First-principles data

1. AlN with 16.7% cation-site La doping in the layered-hexagonal (h-BN-type) phase, layers held planar, clamped to the wurtzite phase's (0001) plane at -2% biaxial strain, one quasi-random Al40La8N48 cell: r2SCAN+rVV10 volume per cation site 24.30 Å³, c/a ratio 1.744, mean in-plane stress (positive if tensile) -10.6 GPa
2. the gas-phase reaction MgH2 + NH3 → MgH(NH2) + H2: ωB97M(2)//PBE0-D3(BJ) (remark: not checked against measurements) reaction enthalpy at 298 K -45.2 kJ/mol
3. amorphous InGaZnO4, Ga atom (bonded to 4 O; 3.97 Å from the defect) at an O vacancy (charge +2; the missing O was bonded to 3 In and 1 Ga; nearest metals Ga at 2.1 Å, In at 2.3 Å, In at 2.4 Å, In at 2.5 Å and Zn at 3.1 Å): DFT (r2SCAN) (remark: such values missed their lab check; a learned potential made the glass; includes a lasting rearrangement of the glass) quadrupole coupling C_Q of ⁷¹Ga 13.9 MHz, field-gradient asymmetry η 0.42
4. free-standing HfO2 slab (parent phase: tetragonal P42/nmc, orientation: (112), cation layers: 8), indexed on a 3.6 × 3.6 × 5.2 Å cell, with 3 HCl taken up on each face per 36 Å² cell: r2SCAN+rVV10 (remark: the same calculation in HSE06 missed its lab check; it may have no barrier to the lower form; sensitive to the arrangement of H; only metastable; the k-mesh can miss a band edge) ionisation energy (from the bulk band edge, mean of both faces) 9.11 eV
5. gaseous AuCl⁺, doublet, cation of: gold monochloride: ωB97X-D3(BJ) zero-point energy 0.018 eV, harmonic wavenumber 297 cm-1
6. vacant O site in amorphous In–Zn oxide (In:Zn = 1:5), mean over sites: HISS (remark: a learned potential made the glass; not checked against measurements) lowest single-hop barrier (charge +2, the vacancy moves) 0.66 eV
7. gas-phase DEA reaction TeBr2 + e⁻ → TeBr + Br⁻: CCSD(T)//ωB97X-D3(BJ) (remark: not checked against measurements) thermochemical threshold energy at 0 K -1.27 eV
8. the aqueous cleavage of the Si-N bond of Si(OSi(OH)3)(OH)2-NHSiH3 (a cluster model of nitride with silica on it) by F⁻, 3 further explicit waters, etchant at 1 mol/L, associative path: ωB97M-V/SMD//B3LYP-D4 (remark: this method missed its lab check) Gibbs energy of the reactant complex relative to the separated reactants (25 °C) 1.4 kJ/mol, Gibbs energy of the first transition state relative to the separated reactants (Si-F forms, 25 °C) 27.7 kJ/mol, Gibbs energy of the first intermediate relative to the separated reactants (adduct, 25 °C) 14.6 kJ/mol, Gibbs energy of the second transition state relative to the separated reactants (2 H transfers, 25 °C) 55.4 kJ/mol, Gibbs energy of the second intermediate relative to the separated reactants (adduct, 25 °C) 24.3 kJ/mol, Gibbs energy of the third transition state relative to the separated reactants (Si-N breaks, 25 °C) 31.7 kJ/mol
9. FeCp2 adsorbed on α-cristobalite SiO2(101) with 4.9 single silanols per nm², coverage 0.61 per nm², intact: r2SCAN+rVV10 shortest nonbonded distance from adsorbate Fe to surface H 3.02 Å, largest change in Fe-C bond length on adsorption 0.013 Å
10. hydroxylated (0001) slab of wurtzite ZnO (bridging OH: 5.6 nm⁻²), O atom (in ClMoO2; bonded to Mo) of the adsorbed product of the step O-H* + MoO2Cl2 → O-MoO2Cl* + HCl, coverage 0.92 per nm²: r2SCAN ΔSCF on r2SCAN+rVV10 geometries (remark: not checked against measurements; the slab has an unscreened polarization field; the product may have lower forms; less sure, as electrons probably drifted into a level that the hole pulls down) core-level O 1s binding-energy shift (relative to O bonded to Mo in gaseous MoO2Cl2) -4.37 eV, final-state (screening) part of the O 1s shift (relative to O bonded to Mo in gaseous MoO2Cl2) -1.38 eV
11. the second transition state in the aqueous cleavage of the Si-O bond of SiF3-OSi(OH)2F (a cluster model of SiO2) by HF, 3 further explicit waters, etchant at 1 mol/L, associative path; at this point: Si-O forms and H transfer: ωB97M-V/SMD//B3LYP-D4 Si-O Wiberg bond order (bond to the leaving group) 0.57, intrinsic atomic orbital charge on the central Si 2.00 e, intrinsic atomic orbital charge on the leaving O -1.04 e, Si-O Wiberg bond order (forming bond) 0.25
12. dissociative electron attachment to gas-phase Mo(C6H6)(CO)2 producing Mo(C6H6)(CO)⁻ and CO: PBE0-D3(BJ)//ωB97X-D3(BJ) (remark: not checked against measurements) thermochemical threshold energy at 0 K 1.47 eV